First-principles data

Sn3S2Se4 in P-3m1, P substituting for S, 12.5% P by vdW-DF-C09 (remark: doubtful: the moment doesn't fit the electron count, so bands are partly filled on this k-mesh) → net μ_spin per cell 0.787 μ_B, maximum site-projected spin moment 0.253 μ_B
rutile magnesium fluoride in P4₂/mnm, no. 136, indium atom occupying a magnesium lattice site (InMg), site fraction 1/8 by PBEsol → net μ_spin per cell 0.926 μ_B, maximum site-projected spin moment 0.160 μ_B
AlN₃ScY in P1, no. 1, neutral yttrium monovacancy (VY) (site 2 of 2), supercell of 24 atoms by r²SCAN → net μ_spin per cell 2.905 μ_B
AsLiMn in P4/nmm, no. 129, zinc atom occupying a lithium lattice site (ZnLi), site fraction 1/8 by LDA → net μ_spin per cell 0.000 μ_B, maximum site-projected spin moment 3.486 μ_B
ordered In₀.₅Al₀.₅N in P3m1, no. 156, neutral interstitial hydrogen (Hᵢ), supercell of 36 atoms by PBE+D3(BJ) (remark: doubtful) → net μ_spin per cell 0.111 μ_B, maximum site-projected spin moment 0.017 μ_B
AlInS₃ in R-3, no. 148, neutral indium monovacancy (VIn), supercell of 30 atoms by PBE (remark: doubtful) → net μ_spin per cell 3.002 μ_B
scandium aluminate (ScAlO₃) in R-3, no. 148, neutral aluminum monovacancy (VAl), supercell of 40 atoms by PBEsol → net μ_spin per cell 3 μ_B, maximum site-projected spin moment 0.430 μ_B
CrFeO₃ in R-3, no. 148, neutral chromium monovacancy (VCr), supercell of 40 atoms by PBEsol (remark: doubtful) → net μ_spin per cell 22 μ_B
tungsten disulphide (WS₂) in P6₃/mmc, no. 194, bismuth atom occupying a sulfur lattice site (BiS), site fraction 1/16 by PBE+D3(BJ) (remark: doubtful: the moment doesn't fit the electron count, so bands are partly filled on this k-mesh) → net μ_spin per cell 0.825 μ_B, maximum site-projected spin moment 0.111 μ_B
HfNi₂Sn₂Zr in R3m, no. 160, neutral zirconium on the nickel site (ZrNi) (next to 1 Hf, 4 Sn and 3 Zr), supercell of 24 atoms by LDA (remark: doubtful: the moment doesn't fit the electron count, so bands are partly filled on this k-mesh) → net μ_spin per cell 0.650 μ_B, maximum site-projected spin moment 0.132 μ_B
ordered Ge₀.₇₅Si₀.₂₅O₂ in C2, no. 5, neutral germanium monovacancy (VGe) (site 2 of 2), supercell of 24 atoms by r²SCAN → net μ_spin per cell 4 μ_B, maximum site-projected spin moment 0.848 μ_B
HfO₆Pb₂Ti in I4mm, no. 107, copper atom occupying a lead lattice site (CuPb), site fraction 1/8 by r²SCAN → net μ_spin per cell 1 μ_B, maximum site-projected spin moment 0.614 μ_B
thallium(I) hexafluorosilicate (Tl₂SiF₆) in Fm-3m, no. 225, lead atom occupying a thallium lattice site (PbTl), site fraction 1/8 by PBEsol → net μ_spin per cell 0.999 μ_B, maximum site-projected spin moment 0.311 μ_B
lithium orthothiophosphate (Li₃PS₄) in I-42m, no. 121, neutral phosphorus on the sulfur site (PS), supercell of 32 atoms by PBE → net μ_spin per cell 1 μ_B, maximum site-projected spin moment 0.807 μ_B
ordered Si₀.₇₅Ge₀.₂₅O₂ in C2, no. 5, neutral silicon monovacancy (VSi) (site 2 of 2), supercell of 48 atoms by PBE+D3 → net μ_spin per cell 3.999 μ_B, maximum site-projected spin moment 0.741 μ_B
Hf₂O₈SnZr in Pmmm, no. 47, neutral hafnium monovacancy (VHf) (site 2 of 2), supercell of 24 atoms by vdW-DF → net μ_spin per cell 4 μ_B, maximum site-projected spin moment 0.717 μ_B
BrPTi in P3m1, no. 156, germanium atom occupying a phosphorus lattice site (GeP), site fraction 1/9 by HSE06 → net μ_spin per cell 1 μ_B, maximum site-projected spin moment 0.231 μ_B
Al₃NP₂ in P3m1, no. 156, neutral aluminum monovacancy (VAl) (next to 3 N and 1 P), supercell of 24 atoms by MS2 (remark: doubtful: the moment doesn't fit the electron count, so bands are partly filled on this k-mesh) → net μ_spin per cell 1.887 μ_B, maximum site-projected spin moment 0.203 μ_B
Ni4MnCu3 in I4/mmm, Pd substituting for Cu (next to 4 Cu and 8 Ni), 8.33% Pd by PBE → net μ_spin per cell 20.14 μ_B, maximum site-projected spin moment 3.394 μ_B
rokühnite (Cl₂FeH₄O₂), nitrogen atom occupying an oxygen lattice site (NO), 25% N doping by PBE → net μ_spin per cell 9 μ_B, maximum site-projected spin moment 3.755 μ_B
ordered Ge₁.₅Si₁.₅N₄ in P-6, no. 174, neutral nitrogen on the germanium site (NGe), supercell of 28 atoms by r²SCAN → net μ_spin per cell 1 μ_B, maximum site-projected spin moment 0.424 μ_B
SSe₅Zn₆ in P3m1, no. 156, phosphorus atom occupying a sulfur lattice site (PS), site fraction 1/4 by PBE (remark: doubtful) → net μ_spin per cell 0.303 μ_B, maximum site-projected spin moment 0.093 μ_B
aluminum nitride (AlN) in F-43m, no. 216, cadmium atom occupying an aluminum lattice site (CdAl), site fraction 1/16 by PBE+D3(BJ) → net μ_spin per cell 0.999 μ_B, maximum site-projected spin moment 0.079 μ_B
GeO₈SiSn₂ in Cmmm, no. 65, bismuth atom occupying a tin lattice site (BiSn), site fraction 1/4 by HSEsol (remark: doubtful) → net μ_spin per cell 0.000 μ_B, maximum site-projected spin moment 0.000 μ_B
InGa3Te2S2 in P3m1, Sb substituting for Te (site 2 of 2), 1 in 8 by revPBE+D3(BJ) (remark: doubtful: the moment doesn't fit the electron count, so bands are partly filled on this k-mesh) → net μ_spin per cell 0.550 μ_B, maximum site-projected spin moment 0.195 μ_B
Al₅Cr in P6₃22, no. 182, manganese atom occupying a chromium lattice site (MnCr), site fraction 1/6 by PBE (remark: doubtful) → net μ_spin per cell 0.285 μ_B, maximum site-projected spin moment 0.353 μ_B
NaKCl2 in R-3m, neutral Na vacancy, 28-atom cell by PBE → net μ_spin per cell 0.999 μ_B, maximum site-projected spin moment 0.049 μ_B
BST50 (BaSrTi₂O₆) in P4mm, no. 99, phosphorus atom occupying an oxygen lattice site (PO) (site 2 of 4), site fraction 1/24 by PBEsol+U → net μ_spin per cell 1 μ_B, maximum site-projected spin moment 0.621 μ_B
MgTe in F-43m, Sb substituting for Mg, 12.5% Sb by r²SCAN → net μ_spin per cell 1 μ_B, maximum site-projected spin moment 0.293 μ_B
post-perovskite calcium iridate, neutral calcium monovacancy (VCa), supercell of 30 atoms by LDA (remark: doubtful) → net μ_spin per cell 0.001 μ_B, maximum site-projected spin moment 0.001 μ_B
Li3Bi in P63/mmc, neutral Bi vacancy, 24-atom cell by PBEsol (remark: doubtful: the moment doesn't fit the electron count, so bands are partly filled on this k-mesh) → net μ_spin per cell 0.778 μ_B, maximum site-projected spin moment 0.010 μ_B
HfZrO4 in P-4m2, neutral Hf vacancy, 24-atom cell by PBE → net μ_spin per cell 4 μ_B, maximum site-projected spin moment 0.626 μ_B